Calculated properties

When a N vacancy (V_{N}) in BN in F-43m (net spin 1 μB at charge +2 and 0 μB at charge +1) is calculated with HISS (remark: this method missed its lab check), the transition level above valence band (+2/+1) is 1.21 eV and the transition level below conduction band (+2/+1) is 5.44 eV. We ran LAK on r²SCAN geometries on In2O3 (space group Ia-3) with 6.25% of the In atoms replaced by Pb (1.9×10²¹ cm⁻³) (periodic array of neutral dopants, site beside 6 O, at the undoped r2SCAN lattice, site symmetry 2, no spin-orbit coupling) (remark: not checked against measurements; another form is close in energy, and other methods may prefer it; its carriers are neither clearly free nor bound; the conduction band edge is ill-defined) and found that its shift on doping of the lowest level into which the conduction band edge splits (majority spin) is -0.592 eV, its spectral weight of the lowest level into which the conduction band edge splits (majority spin) is 79 %, its shift on doping of the second-lowest level into which the conduction band edge splits (majority spin) is 1.453 eV and its spectral weight of the second-lowest level into which the conduction band edge splits (majority spin) is 19 %. We ran HSE on Si replacing C near the SiO2/4H-SiC interfaces on both polar faces (model 3) (3.0 Å into the 4H-SiC from interface 2, the C face, (000-1), of 4H-SiC against SiO2, at a site bonded to 4 Si) (remark: one site in one model) and found that its net spin moment (charge state +1) is 1 μB, its length of the Si atom's shortest bond, to C (charge state +1) is 1.875 Å, its intrinsic atomic orbital (IAO) charge of the Si atom (charge state +1) is 0.21 e and its largest Hirshfeld spin of one atom, on Si (charge state +1) is 0.27 μB. We ran ωB97M-V/C-PCM//B3LYP-D4 on aqueous Sn-O scission with HF2⁻ as the etching species (Sn(OH)3-OSn(OH)3 cluster for SnO2) (4 further explicit waters, etchant at 1 mol/L, a path on which the metal first binds the new group) (remark: this method missed its lab check; includes the metal's uptake of water; the metal may hold too few waters; forms with a further bridge, which can be much lower, were left out) and found that its Gibbs energy of the product complex relative to the separated reactants (25 °C) is -163.2 kJ/mol.